Computed values

4H-silicon carbide, vanadium-for-silicon substitution next to a fluorine-for-carbon substitution, 4H polytype, charge 0, spin 1, on the hexagonal site of Si and the quasi-cubic site of C, about Cs symmetry, nucleus: Si with 4 C at 1.86 to 1.89 Å, 3.05 Å from the atom with the most spin, mean of 2 alike | PBEsol on HSE06 geometries (remark: the isotropic part lacks core polarization) | isotropic hyperfine constant a(²⁹Si) -2.41 MHz | b(²⁹Si) (A∥ = a + 2b) -0.29 MHz
zinc-blende GeSi (space group F-43m, No. 216), Y(Si) defect, an ordered alloy, charge 0, spin 1/2, about Cs symmetry, nucleus: Si with 4 Ge at 2.39 to 2.40 Å, 5.5 Å from the atom with the most spin, mean of 3 alike | DD-PBE0 on HSE06 geometries (remark: sensitive to the k-mesh; rough, as it's sensitive to the k-mesh; the isotropic part lacks core polarization) | isotropic hyperfine constant a(²⁹Si) -20.8 MHz | b(²⁹Si) (A∥ = a + 2b) -3.32 MHz
diamond cubic silicon (space group Fd-3m, No. 227), nearest-neighbor Sb(Si)–Au(Si) pair, charge -1, spin 1/2, about Cs symmetry, nucleus: Si with 4 Si at 2.32 to 2.36 Å, 3.84 Å from the atom with the most spin, mean of 2 alike | PBEsol on HSE06 geometries (remark: the isotropic part lacks core polarization) | isotropic hyperfine constant a(²⁹Si) -18.4 MHz | b(²⁹Si) (A∥ = a + 2b) -2.18 MHz
hafnon (hafnium orthosilicate), Cu(Hf) defect, charge -2, spin 1/2, about C2v symmetry, nucleus: Si with 4 O at 1.62 to 1.64 Å, 3.51 Å from the atom with the most spin, mean of 2 alike | HSE06 hybrid DFT (remark: the isotropic part lacks core polarization) | isotropic hyperfine constant a(²⁹Si) -8.55 MHz | b(²⁹Si) (A∥ = a + 2b) -1.18 MHz
alpha-quartz silicon dioxide (space group P3221, No. 154), nearest-neighbor Li(i)–Mg(Si) pair, charge 0, spin 1/2, about C1 symmetry, nucleus: Si with 4 O at 1.60 to 1.63 Å, 3.32 Å from the atom with the most spin | DD-PBE0 on HSE06 geometries (remark: the isotropic part lacks core polarization) | isotropic hyperfine constant a(²⁹Si) 0.98 MHz | b(²⁹Si) (A∥ = a + 2b) -0.43 MHz
beta-silicon nitride, Ag(i) defect, charge -2, spin 1/2, about Cs symmetry, nucleus: Si with 4 N at 1.69 to 1.75 Å, 3.2 Å from the atom with the most spin, mean of 2 alike | r2SCAN on HSE06 geometries (remark: this charge is never the stable one; the isotropic part lacks core polarization) | isotropic hyperfine constant a(²⁹Si) -37.9 MHz | b(²⁹Si) (A∥ = a + 2b) -2.14 MHz